compound  symmetry  case  method  remark  result
BeZn3Te4  P-43m, no. 215  Cd dopant on a Zn site (Cd_Zn), 1 in 12  r2SCAN  -  lattice parameter along the a axis 6.028 Å; average distance from the dopant site to its 4 nearest neighbors 2.787 Å; per-atom volume change ΔV/V0 1.387 %
Mg2Cd2ZnS5  Cm  (010) surface, 8.0 Å film  vdW-DF3-opt2  doubtful: it includes the strain energy of another functional's geometry  surface formation energy 0.6 J/m2
HfS2  Fd-3m  neutral S vacancy, 24-atom cell, S-rich  PBEsol  -  energy of formation 3.4 eV
Ba3LaO4  P-1, no. 2  S dopant on an O site (S_O) (next to 4 Ba and 2 La), 1 in 16  r2SCAN  -  density of states within about 0.4 eV of the Fermi energy 0.243 states/eV per atom